First-principles data

According to r2SCAN on HSE06 geometries, an In-vacancy complex (InGe–VGe) in Ge (germanium) (at the measured lattice, charge -2, spin 1/2, about C2h symmetry, nucleus: Ge with 3 Ge at 2.46 to 2.49 Å and 1 In at 2.83 Å, 3.74 Å from the atom with the most spin, mean of 2 alike) (remark: probably depends on the cell's size; sensitive to the k-mesh; rough, as it's sensitive to the k-mesh; the isotropic part lacks core polarization) has an a_iso(⁷³Ge) of 6.39 MHz and a ⁷³Ge axial hyperfine parameter b (defined by A∥ = a + 2b) of 0.16 MHz.